Computed values

At the HSE06 (relaxed in HSE06) + transition-state theory with r2SCAN prefactors level, interstitial H in loosely packed, low-density amorphous InGaZnO4 (4.75 g/cm³) (model 6 (168 atoms/cell)) (remark: a learned potential made the glass; the activation energy is too high, to judge by measurements) shows a log10(D [cm²/s]) (q = +1, T = 100 °C) of -20.9, a log10(D [cm²/s]) (q = +1, T = 200 °C) of -16.8, a log10(D [cm²/s]) (q = +1, T = 300 °C) of -14.2 and a log10(D [cm²/s]) (q = +1, T = 400 °C) of -12.3.